* orthorhombic Al1 La1 Pd4 (Cmmm, No. 65): PBEsol bulk modulus 139 GPa
* monoclinic Au3 Cu7 (C2/m, No. 12): PET-OMAD-S (machine-learned potential) bulk modulus 152 GPa
* tetragonal Ni1 S4 Y5 (I4/m, No. 87): MACE-MPA-0 (machine-learned potential) bulk modulus 78 GPa
* monoclinic Br1 Cl3 Ta1 (C2/m, No. 12): LDA bulk modulus 26 GPa
* cubic silane (SiH4) (I-43m, No. 217): LDA bulk modulus 9 GPa; vs measured: SiH4 (silane IV, monoclinic, P21/c): bulk modulus 7.3 GPa (polycrystal, 298 K, high-pressure phase, extrapolated to zero pressure from 12.6-23.5 GPa, K0' fixed at 4, high-pressure X-ray diffraction)
* trigonal Cu2 Fe3 (P-3m1, No. 164): EAM (force field) bulk modulus 133 GPa
* CoMn7 (Fm-3m): HSE06 (remark: not the ground state; doubtful) bulk modulus 306 GPa
* hexagonal Cu1 P2 Ti6 (P-62m, No. 189): PBEsol bulk modulus 159 GPa